Simulation summary

Ba₂Pt₄AgSb₃ in P4̄m2, no. 115
functional: r²SCAN
volume-normalised absorption cross-section of a small spherical particle in water over 400–700 nm: 21 μm²/μm³
volume-normalised absorption cross-section of a small spherical particle in water over 700–1350 nm: 8.4 μm²/μm³

Mg₃MnN₃ in P6₃/mmc, no. 194
functional: r²SCAN
mean atomic volume: 12.5 Å^3/atom

Li₄Au₅ in I4/mmm, no. 139
functional: r²SCAN
average Bader volume of Li: 3.5 Å3
average Bader volume of Au: 25.5 Å3

MgPt₂Cu in Cmmm, no. 65
functional: r²SCAN
ΔHf: -0.54 eV per atom